Calculated properties

crystal & space group & method & remark & frequency of the lowest Γ-point optical mode (negative values denote imaginary frequencies) [cm^-1] \\
\hline
Al3Cu4 & R3m & GGA-PBEsol & - & 66.14 \\
ordered Sr0.5Ca2.5Mg2 & P4/mmm & GGA-PBEsol & - & 46.47 \\
CoZr2Ge & P2_1/m & GGA-PBEsol & - & 95.27 \\
Ga3Mn2Ti & Cmmm & r²SCAN & doubtful & 142.7 \\
SnB2O3F2 & P31m & r2SCAN+rVV10 & - & 126.9 \\
TaPt & P4/nmm & GGA-PBEsol & - & 114.3 \\
Sc5Fe & C2/m & GGA-PBEsol & - & 98.78 \\
In3AsSSe2 & Pmn2_1 & GGA-PBEsol & - & 13.80 \\